Simulation summary

- Ag2CdGeS2Te2 (space group Fmm2, #42): r²SCAN (remark: without LO-TO splitting) highest optical phonon frequency at Γ 322 cm⁻¹